Calculated properties

We ran PBEsol on trigonal Ni₂In₃ intermetallic (No. 164) and found that its electronic density of states near the Fermi level (within about 0.2 eV) is 0.339 states/eV per atom.